{"compound": "Co2Pt(001) surface", "space_group": "I4_1/amd", "system": "5.5 Å thin film", "method": "GGA-PBEsol", "average nearest-neighbor distance [angstrom]": 2.484, "z_max − z_min of the slab's atomic positions [angstrom]": 3.554, "shortest interatomic distance [angstrom]": 2.454}
{"compound": "Au5Zn4Ge", "space_group": "P4/mmm", "system": "(101) surface, 12.5 Å film", "method": "GGA-PBEsol", "average nearest-neighbor distance [angstrom]": 2.634, "z_max − z_min of the slab's atomic positions [angstrom]": 11.56, "shortest interatomic distance [angstrom]": 2.542}